- the reaction Ir(acac)(CO)2* → Ir(acac)(CO)* + CO* on Ir(111) precovered with 15.5 Zn per nm², 1.61 nm² cell, acac: acetylacetonate: rev-vdW-DF2 (remark: this method missed its lab check on clean surfaces' barriers; it binds differently on the clean surface) energy of the transition state less that on the clean surface, both relative to the gas 2.87 eV
- 3C-SiC (F-43m), interstitial Mn, charge +2, 5 unpaired electrons, no free-carrier scattering, 1e20 defects/cm³, 300 K, relaxation-time approximation: PBEsol (partly with r2SCAN force constants) + T-matrix and Boltzmann transport (remark: the same calculation in r2SCAN missed its lab check on dopants that give free carriers; the defect's scattering is probably a little low; leaves out scattering by the defect's spin or reorientation; may not be converged in the phonon mesh) phonon frequency (below which 50% of the heat is carried) 2.6 THz, phonon mean free path (below which 50% of the heat is carried) 1100 nm
- NH2-functionalized α-cristobalite SiO2(101) (4.9 groups/nm²), Si atom (in Cl5Si2; bonded to 3 Cl and Si) of the adsorbed product of the step N-H* + Si2Cl6 → N-Si(SiCl3)Cl2* + HCl (SiCl3 = trichlorosilyl), surface concentration Γ = 0.61 nm⁻²: HSE06 ΔSCF on r2SCAN+rVV10 geometries (remark: its lab check passed, but had no case like this; one of several forms of this termination; the surface is metastable, as it has a lower form; the product may have lower forms) core-level Si 2p3/2 binding energy (from the vacuum level of the adsorbate-free surface, calibrated to one measured line) 107.65 eV, core-level Si 2p3/2 binding-energy shift (relative to the substrate's own line) 0.62 eV
- interfacial diffusion of Al at the Cu(111)/W(110) coincidence interface, commensurate 10:8 supercell, rotated 5.3°, with W strained -0.3%/-2.3%: DFT (PBEsol) (remark: the same calculation in r2SCAN missed its lab check; an idealized interface) energy of the substitutional Al above the most stable state of Al there 0.00 eV, energy of the pair of substitutional Al and a vacancy on Cu sites above the most stable state of Al there 0.92 eV